Computed values

| Compound | Symmetry | System | Functional | Remark | Result |
|---|---|---|---|---|---|
| amorphous InGaZnO$_4$ generated with a cooling rate of 270 K/ps | - | O atom (bonded to 2 In and 1 Ga at 1.84 to 2.14 Å), defect-free, quenched sample 5 | r2SCAN meta-GGA | such values missed their lab check; a learned potential made the glass | quadrupole coupling C_Q of ¹⁷O 6.09 MHz; field-gradient asymmetry η 0.08 |
| gas-phase reaction Zn(C2H5)(dmap) → ZnH(C2H5) + CH3N(CH3)CH2C(CH3)O | - | dmap: 1-dimethylamino-2-propoxide | transition-state theory on ωB97M(2)//PBE0-D3(BJ) with Lindemann falloff | the same calculation in ωB97M-V missed its lab check on main-group rates; the saddle lies below the separated products | log10 of the rate constant in s⁻¹ (300 °C, in 100 Pa of N2) -0.2 |
| a-Si$_3$N$_4$ with 4.3 NH$_2$/nm² and 4.3 NH/nm² | - | reaction benzotriazole → C6H4N3* + H* (by N-H scission, opening one of the surface's Si-N bonds), 1.16 nm² cell | r2SCAN+rVV10 | this method missed its lab check on barriers; its edge-sharing tetrahedra may be unusually reactive; one patch of a glass that a learned potential made; the slab has a lower form | activation barrier (from the adsorbed state) 0.44 eV; transition-state energy (relative to the separated reactants) -0.64 eV |
| gas-phase reaction Ta(CH3)3Cl2 → Ta(CH3)Cl2 + C2H6 | - | - | rev-vdW-DF2//PBE0-D3(BJ) | not checked against measurements; a ground state's spin is unsure | reaction enthalpy at 298 K 176.0 kJ/mol |
| H-terminated 4H-SiC(000$\bar{1}$) with bilayer steps | - | reaction SiH2(g) + H* → SiH3* (insertion in a surface bond) at a surface Si atom at a step's edge, 2.62 nm² cell | RPBE//r2SCAN+rVV10 | not checked against measurements; a structure isn't fully relaxed | adsorption energy before reaction (negative if bound) -0.64 eV; reaction energy (from the separated reactants to the product) -1.96 eV |
| Re on Mo's site beside a vacancy of S in free-standing monolayer 2H-MoS2 | - | - | HSE06 hybrid DFT | not checked against measurements | binding energy (positive if they attract) (between neutral defects) 0.96 eV |
| the gas-phase addition MoOCl3 + SiH4 → MoH(SiH3O)Cl3 | - | - | PW6B95-D3(BJ)//ωB97X-D3(BJ) | not checked against measurements | reaction enthalpy at 298 K -31.6 kJ/mol |
| clean Mo(110) | - | surface Mo atom (bonded to 10 Mo, and to O of the adsorbate; 0.1 Å above the adsorbate-free surface's top heavy atom; one of 2 alike) beside the adsorbed product of the step MoO2Cl* → MoO2* + Cl* (earlier: MoO2Cl2 dissociates at its bond to Cl), coverage 0.89 per nm² | RPBE ΔSCF on r2SCAN+rVV10 geometries | its lab check passed, but had no case like this; the product may have lower forms | core-level Mo 3d5/2 binding energy (from the Fermi level, calibrated to one measured line) 227.90 eV; core-level Mo 3d5/2 binding-energy shift (relative to the substrate's own line) 0.01 eV |
| Ta-doped 180° (010) domain wall (Ta on the Hf site) in the polar orthorhombic Pca2_1 phase of Hf$_{0.5}$Zr$_{0.5}$O$_2$ | - | with the tetragonal pattern reversed and the polar layers in register, which is locally Pbca, cations ordered in planes that alternate along c, charge +1, defect at (0, 0, 0) of the non-polar parent's cell, one defect per 53 Å² of wall, wall moving with oxygen crossing the cation plane | HSE06 on r2SCAN+rVV10 geometries | not checked against measurements | barrier for the same area of wall without the defect 0.849 eV |
| 5-layer stack of WS2 in AbA CaC AbA BcB CaC stacking | - | sites lettered from the bottom, anions in capitals | DFT-LDA | not checked against measurements | mean electrostatic potential at layer 2's atoms minus layer 1's (from the bottom) 90.4 mV; mean electrostatic potential at layer 3's atoms minus layer 2's (from the bottom) -78.0 mV; mean electrostatic potential at layer 4's atoms minus layer 3's (from the bottom) -78.4 mV; mean electrostatic potential at layer 5's atoms minus layer 4's (from the bottom) -91.0 mV |
| initially clean W(110) after adsorption of 10.6 H atoms per nm² | - | removal of one surface atom as W(g), 0.85 nm² cell | rev-vdW-DF2//r2SCAN+rVV10 | not checked against measurements; an upper bound | removal energy (at the easiest site found, with any ligands taken from the surface) 10.12 eV |
| amorphous silicon oxycarbide with 9% C and no H (modelled as Si42C10O64) | - | one Xe atom | r2SCAN+rVV10 | not checked against measurements; the glass is a bond-switching model; in some cells the top is approximate, as no saddle converged | barrier to permeation (highest point of the easiest path through the glass, relative to the free gas, median over 5 cells) 2.05 eV; barrier to permeation with zero-point energy (highest point of the easiest path through the glass, relative to the free gas, median over 5 cells) 2.07 eV; barrier to diffusion (highest point of the easiest path through the glass, relative to the lowest site, median over 5 cells) 2.47 eV; barrier to diffusion with zero-point energy (highest point of the easiest path through the glass, relative to the lowest site, median over 5 cells) 2.48 eV |
| 2×1-reconstructed Si$_{0.5}$Ge$_{0.5}$(100) surface, one Cl per dimer atom | - | removal of one surface atom as GeCl(g), 1.23 nm² cell | HSE06//r2SCAN+rVV10 | not checked against measurements; an upper bound; one random arrangement of the alloy | removal energy (at the easiest site found, with any ligands taken from the surface) 4.82 eV |
| NMe3 adsorbed on Si(100)-(2×1), with one H on each dimer atom | - | coverage 0.85 per nm², intact | HSE06-D3//r2SCAN+rVV10 | not checked against measurements | adsorption energy (negative if bound) -0.32 eV |
| stack of two antiparallel ZrSe$_2$ monolayers slipping from the AbC AcB to the AbC BaC stacking sequence | - | sites lettered from the bottom, anions in capitals | optB86b-vdW | not checked against measurements; sensitive to the choice of valence shells | interlayer binding energy 21.52 meV/Å²; sliding barrier 13.03 meV per unit cell; sliding barrier per area 1.062 meV/Å²; peak interlayer shear stress 246 MPa |
| dysprosia | Ia$\bar{3}$, No. 206 | C substitutional on O, with the pure elements as reservoirs | HSE06 hybrid DFT | the guest's 4f shell is frozen; not checked against measurements | formation energy with Fermi level in mid gap 8.65 eV; most stable charge with Fermi level in mid gap 2 e; formation energy with Fermi level at valence band top (charge +4) -1.95 eV; formation energy with Fermi level at valence band top (charge +3) 0.57 eV; formation energy with Fermi level at valence band top (charge +2) 3.18 eV; formation energy with Fermi level at valence band top (charge +1) 6.22 eV |
| aqueous [VF6]³⁻ | - | octahedral, triplet | B3LYP-D4/C-PCM with no outer waters | - | zero-point energy 25.1 kJ/mol; harmonic wavenumber of the symmetric stretch of the bonds to V 463 cm-1; coordination number of V 6 |
| gaseous Ta(OMe)5⁻ | - | doublet, anion of: pentamethoxotantalum | ωB97X-D3(BJ) | the ion is at best metastable | Hirshfeld charge on the Ta atom 0.69 e; least positive Hirshfeld charge on one methoxo ligand -0.37 e; most positive Hirshfeld charge on one methoxo ligand -0.30 e; Hirshfeld spin population on the Ta atom 0.78; lowest Hirshfeld spin population on one methoxo ligand 0.01; highest Hirshfeld spin population on one methoxo ligand 0.06 |
| (101) face of alpha-cristobalite SiO$_2$ carrying 4.9 hydroxyls per square nanometre as single silanols | - | O atom (in C8H21HfN2O2; bonded to C and Hf) of the adsorbed product of the step O-Hf(NEtMe)3* + glycol → O-Hf(NEtMe)2(OCH2CH2OH)* + HNEtMe (earlier: Hf(NEtMe)4 binds at O-H and loses NEtMe as HNEtMe), coverage 0.61 per nm² | r2SCAN on r2SCAN+rVV10 geometries | the product may have lower forms | Bader charge of O (ground state) -1.24 e; Bader charge of O (with the core hole, counting its charge) -0.71 e; adsorbate's gain of Bader electrons with the core hole (which overstates the charge transfer) 0.14 |
| non-crystalline HfO$_2$ carrying 6.7 OH per nm² of surface | - | surface O atom (bonded to 2 H and Hf; donating 2 H bonds to O; 1.2 Å below the adsorbate-free surface's top heavy atom) beside reacted CF3COOH (split into C2F3O2 (on Hf) and H (on O)), coverage 0.84 per nm² | r2SCAN on r2SCAN+rVV10 geometries | one small patch, and a learned potential made the glass; other products may be lower | Bader charge of O (ground state) -1.35 e; Bader charge of O (with the core hole, counting its charge) -0.98 e |
| amorphous In-Ga oxide (In:Ga = 3:1) | - | O atom (bonded to 3 In; 2.81 Å from the defect) at interstitial H (charge +1; as a hydroxyl; nearest metals In at 2.5 Å, In at 2.7 Å, In at 2.7 Å, In at 2.9 Å and In at 3.0 Å) | LAK on r2SCAN geometries | such values missed their lab check; a learned potential made the glass; includes a lasting rearrangement of the glass; the sign means little, as η is near 1 | quadrupole coupling C_Q of ¹⁷O -3.81 MHz |
| amorphous indium gallium zinc oxide with an atomic ratio of In:Ga:Zn = 10:1:1 | - | O atom (neighbours Zn at 1.99 Å (which has 5 O), In at 2.00 Å (5 O), In at 2.05 Å (5 O)), defect-free, quenched sample 2 | r2SCAN ΔSCF | not checked against measurements; a learned potential made the glass | core-level O 1s binding-energy shift (relative to its element's mean in the defect-free film) -0.18 eV |
| aqueous Si(OH)$_3$-CH$_2$SiH$_3$ + H2O reaction (Si–C cleavage, cluster model of SiC or SiCO) | - | 4 further explicit waters, in pure water, associative path | PBE0-D3(BJ)/SMD//B3LYP-D4 | this method missed its lab check; the change with temperature is unreliable | log10 of the Eyring rate per bond in s⁻¹ (80 °C, in pure water) -14.3; log10 of the Eyring rate per bond in s⁻¹ (160 °C, in pure water) -11.3 |
| CH$_3$C(CH$_3$)NH on the Co/Si-terminated (100) surface of CoSi | - | - | optB88-vdW//rev-vdW-DF2 | the same calculation in rev-vdW-DF2 missed its lab check on binding energies | harmonic free energy of adsorption at 10 Pa (200 °C) -0.28 eV; harmonic free energy of adsorption at 10 Pa (300 °C) 0.01 eV; harmonic free energy of adsorption at 10 Pa (400 °C) 0.30 eV |
| gas-phase reaction e + Ru(CO)$_2$(PH$_3$) → CO⁺ + Ru(CO)(PH$_3$) + 2e | - | - | PBE0-D3(BJ)//ωB97X-D3(BJ) | not checked against measurements; a ground state's spin is unsure | thermochemical threshold energy at 0 K 15.93 eV |
| gas-phase dissociative ionization e⁻ + MeNHNH2 → CH3NHNH⁺ + H + 2 e⁻ | - | parent molecule: methylhydrazine | ωB97M-V//ωB97X-D3(BJ) | - | thermochemical threshold energy at 0 K 10.38 eV |
| electron-impact dissociative attachment of FeF$_2$(CO) gas forming FeF(CO) and F⁻ | - | - | B2GP-PLYP-D3(BJ)//ωB97X-D3(BJ) | not checked against measurements; spin-contaminated | thermochemical threshold energy at 0 K 1.29 eV |
| amorphous Al$_2$O$_3$ at zero adsorbate coverage | - | reaction AlCl3(PMe3)2* + 3 H* (on O) → Al vacancy holding 3 H + AlCl3(PMe3)2(g) at a top Al atom (originally bonded to 3 O), 1.11 nm² cell | r2SCAN+rVV10 | not checked against measurements; a state may be metastable; one patch of a glass that a learned potential made | desorption energy of the etch product 1.63 eV |
| CCHCC* dissociation into CCHC* and C* on Rh(211) | - | - | rev-vdW-DF2 | not checked against measurements | reaction energy (each species adsorbed separately) -0.58 eV |
| 211 MAX phase AlTa$_2$C | - | - | TASK | not checked against measurements | Fermi surface area summed over both spins 21.8 Å⁻²; mean Fermi velocity 7.66 ×10⁵ m/s; density of states at the Fermi level 0.288 states/(eV atom) |
| Ta + SH dissociation channel of the isolated Ta(SH) molecule | - | - | ωB97M-V//ωB97X-D3(BJ) | not checked against measurements; a ground state's spin is unsure; an atom's spin-orbit lowering may be too small | bond dissociation energy at 0 K 3.19 eV |
| Hf$_{0.5}$Zr$_{0.5}$O$_2$ (polar orthorhombic Pca2₁) doped with Sc on 6.25% of the cation sublattice and charge-balanced by vacancies on 1.56% of O sites | - | (111) film at +2% biaxial strain, one quasi-random Hf15Zr15Sc2O63 cell, single domain, axis 1 the long one and 3 along the polarization as counted from fluorite | DFT (PBEsol) | not checked against measurements | elastic constant C44 72 GPa; elastic constant C55 60 GPa; elastic constant C66 97 GPa |